DFT results

At the DFT (r2SCAN) level, an orthorhombic Dy3GaS6(110) slab in Cmc21 (S termination above Dy, S and S) (remark: 4f levels left out) shows a computed gap at face of 1.60 eV.
According to r2SCAN+rVV10, a monoclinic Sb2S3(100) slab in C2/m (S termination above Sb and 2 S) has a computed gap at face of 1.35 eV.
At the DFT (r2SCAN) level, a monoclinic IrSb2(100) slab in P21/c (Sb termination above Ir) shows a computed gap at face of 0.00 eV.
According to DFT (r2SCAN), a wadeite-type Rb2TiSi3O9(10-12) slab (O (out of SiO) termination above O (out of RbO), O, Rb (out of RbO), O, Si, Si (out of SiO) and Rb) has a computed gap at face of 1.59 eV.
At the r2SCAN+U level, an orthorhombic Na2CuCrF7(110) slab in Pnma (a half-occupied layer of F termination above F, F, 2 F, 2 F, Na4Cu2Cr2, 2 F, 2 F, F, F and 2 F) shows a computed gap at face of 0.75 eV.
According to r2SCAN+U, a trigonal InAlVF6(11-20) slab in P312 (F termination above F and F) has a computed gap at face of 2.25 eV.
According to DFT (r2SCAN), a monoclinic BaZrGeO5(130) slab in C2/c (2 O termination above O) has a computed gap at face of 3.19 eV.
According to r2SCAN+rVV10, the (100) surface of zinc-blende InSb in F-43m (ending in half a plane of In over Sb) has a computed gap at face of 0.11 eV.
According to DFT (r2SCAN), a spinel MgIn2O4(110) slab in Fd-3m (a half-occupied layer of InO2 termination above MgInO2) has a computed gap at face of 1.86 eV.
According to r2SCAN+rVV10, an orthorhombic Ba2BiInSe5(010) slab in Cmc21 (Se termination above Se) has a computed gap at face of 0.99 eV.
At the DFT (r2SCAN) level, a delafossite AgGaO2(01-12) slab in R-3m (O termination above AgGa) shows a computed gap at face of 0.85 eV.
According to DFT (r2SCAN), a rhombohedral Ca2Pt3O8(0001) slab in R-3m (Ca termination above 3 O) has a computed gap at face of 1.44 eV.
According to DFT (r2SCAN), the (001) surface of BaZrN2 in P4/nmm (ending in Ba over N) has a computed gap at face of 1.47 eV.
At the DFT (r2SCAN) level, a monoclinic wolframite ScNbO4(011) slab (O termination above Sc) shows a computed gap at face of 3.99 eV.
According to DFT (r2SCAN), a tetragonal NaReO4(101) slab in I41/a (O termination above O, Re and O) has a computed gap at face of 3.70 eV.
According to r2SCAN+rVV10, the (20-1) surface of SbSe2 in C2/m (ending in Se over Se and Sb) has a computed gap at face of 0.91 eV.
At the DFT (r2SCAN) level, a hexagonal AlPO4(10-10) slab in P6222 (a half-occupied layer of AlP termination above 2 O) shows a computed gap at face of 1.93 eV.
According to r2SCAN+rVV10, a trigonal In2Se3(10-12) slab in P-3m1 (Se termination above In) has a computed gap at face of 0.28 eV.
According to DFT (r2SCAN), the (001) surface of SrP2O6 in P21/c (ending in Sr over O) has a computed gap at face of 3.57 eV.
According to DFT (r2SCAN), a hexagonal SrYSi4N7(11-20) slab in P63mc (N (out of SiN2) termination above SiN (out of SiN2) and SrYSi2N3) has a computed gap at face of 2.89 eV.
At the r2SCAN+U level, a monoclinic Ti3O5(010) slab in C2/m (Ti3O5 termination above Ti3O5) shows a computed gap at face of 0.65 eV.
According to DFT (r2SCAN), a high-pressure delta-V2O5(111) slab (O termination above O and O) has a computed gap at face of 1.64 eV.
At the r2SCAN+rVV10 level, a cubic Sr8N4S(100) slab in F-43m (2 Sr termination above 2 N) shows a computed gap at face of 0.00 eV.
According to DFT (r2SCAN), the (110) surface of ScGaO3 in C2/c (ending in O over Sc) has a computed gap at face of 3.92 eV.
According to DFT (r2SCAN), a TiSi2-type RuAl2(001) slab (RuAl2 termination above RuAl2) has a computed gap at face of 0.00 eV.
According to r2SCAN+rVV10, an orthorhombic C14H16CuN6S2(010) slab in Cmc21 (N termination above 2 H) has a computed gap at face of 1.07 eV.
At the r2SCAN+rVV10 level, a rhombohedral Te2Se(11-20) slab in R3m (a half-occupied layer of Te2Se termination above Te2Se) shows a computed gap at face of 0.60 eV.
At the DFT (r2SCAN) level, a Ruddlesden-Popper SrLa2Al2O7(001) slab (O termination above La) shows a computed gap at face of 3.31 eV.
According to DFT (r2SCAN), a trigonal SrPdTeO6(11-22) slab in P312 (O termination above 2 O) has a computed gap at face of 0.49 eV.
According to DFT (r2SCAN), an orthorhombic Y4CrOS6(010) slab in Pmn21 (2 S termination above Y and YO) has a computed gap at face of 0.33 eV.
According to r2SCAN+U, the (01-12) surface of tusionite (MnSn(BO3)2) (a half-occupied layer of B2O2 termination above 2 O) has a computed gap at face of 2.88 eV.
At the DFT (r2SCAN) level, the (101) surface of Mg(OH)F in Pnma (ending in H over F) shows a computed gap at face of 4.76 eV.